DFT results

Q: What does DFT-PBEsol give for a neutral Ni vacancy (site 2 of 3) in SrLa2Ni9 (R-3m) (36-atom cell) (remark: doubtful: the average over energy may be far from the value at the Fermi level itself, and can even change the other way)?
A: The electronic density of states near the Fermi level (within about 0.4 eV) is 0.965 states/eV per atom.

Task: estimate the DFT-PBEsol result for Mo incorporated on the Hf sublattice (Mo(Hf)) in HfPdSn (P63mc) (substituted fraction x = 1/12).
Answer: electronic density of states near the Fermi level (within about 0.4 eV) 0.351 states/eV per atom

Q: What does r2SCAN+D3(BJ) give for Sn substituting for Pt in 1T-PtSe2 (P-3m1) (1 in 9)?
A: The electronic density of states near the Fermi level (within about 0.4 eV) is 0.106 states/eV per atom.

Q: What does r2SCAN+SOC give for La3InGe (Fmmm)?
A: The electronic density of states near the Fermi level (within about 0.4 eV) is 0.787 states/eV per atom.